Computed values

Crystal  Symmetry  observed  Functional  Remark  Formation enthalpy [eV per atom]
Ta3Pt  Pm-3n, #223  -  r2SCAN  -  -0.5
AlAs  P42/mnm  AlAs (F-43m): formation enthalpy -29 kcal/mol  r2SCAN  -  -0.6
In5Sb3S3  Pmm2, #25  -  PBEsol  -  -0.2
ScAl4Sb5  I-4, #82  -  PBEsol  -  -0.1
Cs2AcLaS3O  Pm, #6  -  MACE-MPA-0+D3(BJ) (machine-learned potential)  -  -2.1
Cd3Pt6CoNi2  C2/m, #12  -  MACE-MPA-0 (machine-learned potential)  -  -0.1
Rb2TiF4Cl2  C2/m, #12  -  LDA  -  -3.0
In2AgSn2  P-3m1  -  r2SCAN  -  0.1
Ti2MoB6  P6/mmm  -  r2SCAN  -  -0.9
Hf3TiCN3  Pmm2  -  r2SCAN  -  -1.7
NaMg2InSe3S  Cm, #8  -  r²SCAN+D3(BJ)  doubtful: it includes the strain energy of another functional's geometry  -1.3
Rh3Pt  I4/mmm  -  rev-vdW-DF2  -  0.0
Ba4AsBrCl4  Cm  -  HSE06  -  -2.4
Y3Pt2CuAl3  P-62m, #189  -  r2SCAN  -  -1.0
BaCaPd4Zn4  Cmmm, #65  -  r2SCAN  -  -0.5
Cs2GeCl2Br2  I4/mmm, #139  -  LDA  -  -1.9